Computed values

Compound & Space group & System & Functional & Remark & Result \\
\hline
K2SbNbO6 & Pm & +4.5% shear strain between [100] and [010] & PBEsol & doubtful: it relaxed to a cell whose proportions differ from the given one's by over 8% & computed direct band gap 1.462 eV \\
tetragonal Ba$_2$TiMnO$_6$ & P4/mmm, No. 123 & - & PET-OMat-S (machine-learned potential) & not the ground state & lowest zone-center optical phonon frequency (negative if imaginary) -237.3 cm⁻¹ \\